zirconium trialuminide in I4/mmm, tetragonal, (112) facet, outer planes as cut: Al2/AlZr/Al2/AlZr at depths of 0.0/0.7/1.3/2.0 Å, axes: 4.0 × 4.0 × 17.3 Å | optB88-vdW//rev-vdW-DF2 (remark: not checked against measurements) | work function Φ 4.35 eV [lab value: ZrAl3 (phase not stated): work function 3.31 eV (1400 K, approximate)]
clean RuO2(110) surface | PBEsol on r2SCAN+rVV10 geometries | work function Φ 5.61 eV